1. Cu3RbSSe [P3m1, No. 156]: HSE06 (remark: without LO-TO splitting) highest phonon wavenumber at q = 0 (without LO–TO splitting) 398 1/cm